DFT results

Calculations on Cu substituting for Mo in α-MoB2 [P6/mmm] (25% Cu) with WC yield a DOS near E_F (about ±0.4 eV) of 0.435 states/eV per atom.
Calculations on the MnSr2O3Cl(100) surface [P4/nmm] (7.7 Å film) with r²SCAN+rVV10 yield a magnetization M of 0.57 μB per atom.
With GGA-PBEsol, we obtain for the VK2Cl3F(010) surface [Immm] (4.9 Å film) (remark: not the ground state) an E_vac − E_VBM of 2.74 eV.
Calculations on Cs2KI3 [P-3m1] with SevenNet-0 (machine-learned potential) yield an atomic volume of 54.8 Å3/atom.
With GGA-PBEsol, we obtain for the (001) surface of Ru-Ni compound Ru2Ni [Cmcm] (4.2 Å film) a surface energy per unit area of 2.67 J/m2.
With r²SCAN, we obtain for HfGeSi2O8 [Immm] an a-axis lattice constant of 5.758 Å, a cell length b of 6.151 Å and a unit-cell parameter c of 6.356 Å.
With HSE06, we obtain for the (100) surface of Na3GaI4 (sodium gallium iodide) [I4/mmm] (9.6 Å film) an EA of 2.23 eV.
Calculations on substitutional Ta on the Cu site (Ta_Cu) in L12 Cu3Au (1 in 24) with r²SCAN+SOC yield an energy of substitution of 1.00 eV.
Calculations on a neutral Sc interstitial in ScHfSb [P4/nmm] (24-atom cell, from the pure elements) with GGA-PBEsol yield an E_form of 2.81 eV.
Calculations on a neutral vacant N site (Va_N) (next to 3 Hf and 3 Zr) in Hf2Zr2N3 (hafnium zirconium nitride) [P-1] (28-atom cell, from the pure elements) with PET-MAD-S 1.6 (machine-learned potential) yield an E_form of 4.10 eV.
Calculations on substitutional Cu on the Ni site (Cu_Ni) in W-Ni-Al compound WNiAl2 [Fm-3m] (1 in 8) with r²SCAN yield an a-axis lattice constant of 6.021 Å, a doped-site bond distance d_avg, averaged over the 8 nearest neighbours of 2.655 Å and a change in average atomic volume of 0.427 %.
With GGA-PBEsol, we obtain for SrSbO2Cl [Cmcm] a wavenumber of the lowest-lying optical phonon at the Brillouin zone centre (negative if imaginary) of 103.7 cm-1, a relative permittivity ε_r (electronic contribution, averaged over directions) of 4.237 and a directionally averaged long-wavelength refractive index of 2.058.
With GGA-PBEsol, we obtain for Ti2Ni3Si4 (titanium nickel silicide) [P21/c] a DOS near E_F (about ±0.4 eV) of 0.469 states/eV per atom.
Calculations on the Au-Ag-Al compound Au4Ag3Al [P4/mmm] with PET-OMat-S (machine-learned potential) yield a G_Hill of 21.47 GPa, a modulus of elasticity (Hill average) of 60.47 GPa, a single-crystal elastic constant C11 of 127.5 GPa, a single-crystal elastic constant C12 of 96.11 GPa, a single-crystal elastic constant C13 of 104.8 GPa and a single-crystal elastic constant C33 of 121.1 GPa.
With HSE06, we obtain for a neutral vacant In site (Va_In) in IrInO4 (iridium indium oxide) [P2/c] (24-atom cell, from the pure elements) (remark: doubtful: it includes the strain energy of another functional's geometry) an E_form of 6.10 eV.
Calculations on SrCeI4 (strontium cerium iodide) [C2/c] with LDA yield a computed E_g of 0.00 eV.
Calculations on substitutional W on the Mo site (W_Mo) in Ti-Mo-Al compound Ti3Mo3Al2 [R32] (1 in 12) with HSE06 yield an energy of substitution of 0.27 eV.
With WC, we obtain for the (100) surface of TiTaCu [P4/nmm] (9.5 Å film) a computed E_g of 0.00 eV.
With GGA-PBEsol, we obtain for the (110) surface of Ba3O2 [I41md] (10.9 Å film) a DOS near E_F (about ±0.2 eV) of 0.544 states/eV per atom.
Calculations on the Ca2SrBaSb2O(100) surface [I4mm] (7.2 Å film) with r²SCAN yield a surface energy per unit area of 0.99 J/m2.
With PET-OMat-S (machine-learned potential), we obtain for the Ti-Tl-In-Sn compound Ti4TlIn3Sn4 [Cm] a G_Hill of 36.90 GPa, a modulus of elasticity (Hill average) of 95.45 GPa, a maximum phonon frequency at Γ (simulation cell) of 208.4 cm-1, a Poisson's ratio (Voigt–Reuss–Hill average) of 0.293, a longitudinal sound velocity v_l (polycrystalline) of 4.008 km/s and a transverse sound velocity v_t of the polycrystalline aggregate of 2.167 km/s.
Calculations on a two-dimensional (2D) nanosheet of MgPbBr4 (magnesium lead bromide) [P2/m] (1 layer) with r²SCAN+D3(BJ) yield a cleavage energy E_cl of 0.18 J/m2.
Calculations on a neutral vacant Te site (Va_Te) (site 1 of 2) in ordered ZnS0.25Se0.25Te0.5 [I-4] (32-atom cell, from the pure elements) with WC (remark: doubtful: it includes the strain energy of another functional's geometry) yield an E_form of 3.16 eV.
Calculations on NbIrB3 (niobium iridium boride) [Cmcm] with PET-MAD-S 1.6 (machine-learned potential) yield a bulk modulus B of 275 GPa.
Calculations on the (110) surface of Ir-Pt compound Ir5Pt [P4/mmm] (7.7 Å film) with r²SCAN+SOC yield a computed E_g of 0.00 eV.
With r²SCAN, we obtain for the (110) surface of RbAlS2 (rubidium aluminum sulfide) [Ama2] (7.8 Å film) a surface energy per unit area of 0.59 J/m2.
Calculations on substitutional Pd on the Pt site (Pd_Pt) (next to 11 Pt and 1 Rh) in Rh-Pt compound RhPt8 [I4/mmm] (1 in 24) with HSE06 yield a DOS near E_F (about ±0.4 eV) of 1.238 states/eV per atom.
Calculations on Pd substituting for Ta (site 1 of 3) in TaSe2 [P-6m2] (1 in 16) with r²SCAN+D3(BJ) (remark: doubtful: the cells may differ in a second way, such as a distortion that only some of them made, so their differences needn't come from the stated change) yield a DOS near E_F (about ±0.4 eV) of 0.495 states/eV per atom.
With SOGGA, we obtain for a neutral Cu interstitial in LaY2Cu2Al7 [C2/m] (36-atom cell, from the pure elements) (remark: doubtful: it includes the strain energy of another functional's geometry) an E_form of 2.07 eV.
Calculations on substitutional N on the O site (N_O) in a sheet of TlOsOCl4 (1 in 4) with r²SCAN yield a workfunction of 6.67 eV.
Calculations on the Ta-W-Au compound TaW5Au2 [P-4m2] with HSE06 (remark: doubtful: it includes the strain energy of another functional's geometry) yield a formation energy from the elements of 0.35 eV atom⁻¹.
With r²SCAN, we obtain for the (100) surface of Ba3Pt7Ga2 [C2/m] (4.6 Å film) a workfunction of 3.09 eV.